Simulation summary

| Compound | Space group | Case | Functional | Rigidity modulus [GPa] | E-modulus [GPa] | experiment |
|---|---|---|---|---|---|---|
| Ra5Nb4O15 | P-3m1 | - | DFT (r2SCAN) | 56 | 145 | - |
| orthorhombic germanium disulfide | - | - | r2SCAN+rVV10 | 15 | 36 | GeS2 (amorphous): shear modulus = 6.06 GPa (glass, listed for glass transition range), Young's modulus = 20 GPa |
| CuMnVO4 | Cmcm | - | DFT (r2SCAN) | 42 | 114 | - |
| Sr3Zr2O7 | I4/mmm | - | DFT (r2SCAN) | 80 | 202 | - |
| Y2FeSbO7 | Imma | - | r2SCAN+U | 103 | 260 | - |
| OsSbTe | P2_1/c | - | r2SCAN+rVV10 | 92 | 225 | - |
| MnTi2S6 | C2/m | - | r2SCAN+rVV10 | 21 | 53 | - |
| Zn4SeS3 | R3m | - | r2SCAN+rVV10 | 34 | 88 | - |
| Ag2CdGeTe4 | I-4 | - | r2SCAN+rVV10 | 14 | 37 | - |
| Cu3AsS4 | Pmn2_1 | - | DFT (r2SCAN) | 37 | 96 | Cu3AsS4 (phase not stated): shear modulus = 47.5 GPa (298 K, ultrasound), Young's modulus = 132 GPa (298 K) |
| Ta3W4 | I4/mmm | - | DFT (r2SCAN) | 113 | 297 | - |
| Mo3Si | P42/nbc | - | DFT (r2SCAN) | 118 | 307 | Mo3Si (Pm-3n): Young's modulus = 294.2 GPa (293 K) |
| BaNdAl3O7 | Cmm2 | - | DFT (r2SCAN) | 56 | 145 | - |
| barium magnesium tantalate | P-3m1 | - | DFT (r2SCAN) | 91 | 225 | - |
| HfNi2Si3 | I4/mmm | - | DFT (r2SCAN) | 104 | 261 | - |
| Fe4Si | I4/m | no spin | DFT (r2SCAN) | 110 | 294 | - |
| carlfriesite (CaTe3O8) | - | - | r2SCAN+rVV10 | 51 | 126 | - |
| Ti2NbSn | Cmcm | - | DFT-PBEsol | 61 | 159 | - |
| LiMgH3 | R3c | - | DFT (r2SCAN) | 35 | 83 | - |
| AgZnGaTe3 | C2221 | - | r2SCAN+rVV10 | 20 | 53 | - |
| LaRuSi | P4/nmm | - | r2SCAN+rVV10 | 41 | 105 | - |
| Pd4Al | I4/m | - | DFT (r2SCAN) | 40 | 112 | - |
| Ti3NbIn2N2 | P3m1 | - | DFT-PBEsol | 91 | 229 | - |
| NaV2O4 | C2/c | - | r2SCAN+U | 40 | 102 | - |